Calculations on Sn₃Ge (space group C2/m, #12) with r2SCAN yield a volume per atom of 32.1 A^3/atom.